Simulation summary

1. antifluorite Mg2Si, (001) plane strained biaxially by +2%: PET-MAD-S 1.6 (machine-learned potential) energy relative to the unstrained structure 7.373 meV per atom, average in-plane stress (σxx + σyy)/2 (tensile > 0) 2.684 GPa
2. rutile SnO2 (space group #136), (100) plane strained biaxially by -0.75%: r2SCAN energy relative to the unstrained structure 1.361 meV per atom, average in-plane stress (σxx + σyy)/2 (tensile > 0) -2.184 GPa
3. Pt2Cs4S2TeSe (space group #8): PET-OMat-S+D3(BJ) (machine-learned potential) bulk modulus K 30 GPa
4. GaKGeS4 (space group #82): PBEsol electron band mass 0.47 m₀